crystal	symmetry	case	theory	result
BiLi6KO6	R-3m	T = 600 K	DFT-r2SCAN	lattice contribution to the thermal conductivity parallel to a 3.4 W/m-K; lattice contribution to the b-axis thermal conductivity 3.4 W/m-K; lattice thermal conductivity along the c axis 3.8 W/m-K
V3As2O9	P4bm	T = 300 K	r2SCAN+U+rVV10	κ_lat 7.2 W/m-K; κ_lat without phonon-isotope scattering 7.2 W/m-K; lattice thermal conductivity at a crystallite size of 100 nm 4.2 W/m-K; thermal diffusivity of the lattice 2.9 mm²/s; isochoric heat capacity per unit volume 2.47 MJ/(m³ K); heat-capacity-weighted anharmonic phonon linewidth as a percentage of frequency 1.4
Sn2MgCa3	Ibam	T = 300 K	DFT-r2SCAN	lattice contribution to the thermal conductivity parallel to a 1.9 W/m-K; lattice contribution to the b-axis thermal conductivity 1.9 W/m-K; lattice thermal conductivity along the c axis 2.5 W/m-K
2H-CuGaO2	P63/mmc	at 600 K	DFT-r2SCAN	lattice contribution to the thermal conductivity parallel to a 10 W/m-K; lattice contribution to the b-axis thermal conductivity 10 W/m-K; lattice thermal conductivity along the c axis 19 W/m-K
Mg2CaP2	P-3m1	T = 300 K	DFT-r2SCAN	κ_lat 8.3 W/m-K; κ_lat without phonon-isotope scattering 8.5 W/m-K; lattice thermal conductivity at a crystallite size of 100 nm 5.7 W/m-K; thermal diffusivity of the lattice 4.8 mm²/s; isochoric heat capacity per unit volume 1.72 MJ/(m³ K); heat-capacity-weighted anharmonic phonon linewidth as a percentage of frequency 1.1
MnBaF5	P212121	T = 300 K	r2SCAN+U	lattice contribution to the thermal conductivity parallel to a 0.92 W/m-K; lattice contribution to the b-axis thermal conductivity 1.0 W/m-K; lattice thermal conductivity along the c axis 1.1 W/m-K
weberite-type TaSm3O7	C2221	T = 600 K	DFT-r2SCAN	κ_lat 1.8 W/m-K; κ_lat without phonon-isotope scattering 1.8 W/m-K; lattice thermal conductivity at a crystallite size of 100 nm 1.6 W/m-K; thermal diffusivity of the lattice 0.67 mm²/s; isochoric heat capacity per unit volume 2.75 MJ/(m³ K); heat-capacity-weighted anharmonic phonon linewidth as a percentage of frequency 7.5
Y2CaS4	Pnma	T = 600 K	DFT-r2SCAN	lattice contribution to the thermal conductivity parallel to a 1.6 W/m-K; lattice contribution to the b-axis thermal conductivity 2.6 W/m-K; lattice thermal conductivity along the c axis 1.4 W/m-K
SnSrS3	Cmcm	T = 300 K	DFT-r2SCAN	κ_lat 3.8 W/m-K; κ_lat without phonon-isotope scattering 3.8 W/m-K; lattice thermal conductivity at a crystallite size of 100 nm 2.6 W/m-K; thermal diffusivity of the lattice 2.3 mm²/s; isochoric heat capacity per unit volume 1.67 MJ/(m³ K); heat-capacity-weighted anharmonic phonon linewidth as a percentage of frequency 2.8
SnNiTeO6	P-31c	T = 600 K	r2SCAN+U	lattice contribution to the thermal conductivity parallel to a 11 W/m-K; lattice contribution to the b-axis thermal conductivity 11 W/m-K; lattice thermal conductivity along the c axis 11 W/m-K
PtS	P42/mmc	T = 300 K	DFT-r2SCAN	lattice contribution to the thermal conductivity parallel to a 76 W/m-K; lattice contribution to the b-axis thermal conductivity 76 W/m-K; lattice thermal conductivity along the c axis 73 W/m-K
Th2Rb2S5	Cmce	T = 600 K	r2SCAN+rVV10	lattice contribution to the thermal conductivity parallel to a 0.52 W/m-K; lattice contribution to the b-axis thermal conductivity 1.1 W/m-K; lattice thermal conductivity along the c axis 1.2 W/m-K